First-principles data

crystal & symmetry & functional & formation energy from the elements [eV atom⁻¹] \\
\hline
TiNbAs & I4/mmm & r²SCAN & -0.72 \\